Simulation summary

1. wurtzite-type ZnS with calcium substituted on 33.3% of the cation sites, fully relaxed Zn32Ca16S48 supercell, one special quasi-random structure: PBEsol (remark: not checked against measurements) electromechanical coupling kt² 16.8 %
2. wurtzite ZnO with Al on 4.17% of the cation sites and compensating vacancies on 2.08% of the cation sites, stress-free, one quasi-random Zn45Al2O48 cell: LDA (remark: not checked against measurements) electromechanical coupling kt² 8.5 %
3. La-doped wurtzite Zn0.67Mg0.33O with La on 4.17% of cation sites and charge-compensating vacancies on 2.08% of cation sites, fully relaxed Zn29Mg16La2O48 supercell, one special quasi-random structure: HSE06 (remark: not checked against measurements) electromechanical coupling kt² 12.9 %
4. wurtzite-type ZnO with calcium substituted on 25% of the cation sites, (0001) layer biaxially strained by +3%, one Zn36Ca12O48 quasirandom cell, no configurational averaging: r2SCAN (remark: not checked against measurements) electromechanical coupling kt² 25.0 %
5. zinc- and hafnium-codoped wurtzite GaN, with 8.33% and 8.33% of cation sites occupied, respectively, (0001) layer biaxially strained by +2%, one Ga40Zn4Hf4N48 quasirandom cell, no configurational averaging: r2SCAN+rVV10 (remark: not checked against measurements) electromechanical coupling kt² 6.1 %
6. strontium- and hafnium-codoped wurtzite AlN, with 12.5% and 12.5% of cation sites occupied, respectively, fully relaxed Al36Sr6Hf6N48 supercell, one special quasi-random structure: r2SCAN+rVV10 (remark: this method missed its lab check) electromechanical coupling kt² 6.3 %
7. wurtzite-type ZnS with cadmium substituted on 16.7% of the cation sites, fully relaxed Zn40Cd8S48 supercell, one special quasi-random structure: r2SCAN+rVV10 (remark: not checked against measurements) electromechanical coupling kt² 0.7 %
8. wurtzite-type GaN with chromium substituted on 8.33% of the cation sites, fully relaxed Ga44Cr4N48 supercell, one special quasi-random structure: HSE06 (remark: not checked against measurements) electromechanical coupling kt² 1.9 %